DFT results

At the DFT-LDA level, Y3ZnHgIn (space group I4/mmm) (remark: doubtful: it includes the strain energy of another functional's geometry) shows an energy of mixing from Y3Zn2In and Y3Hg2In in the P4/mmm structure of 9.738 meV/atom.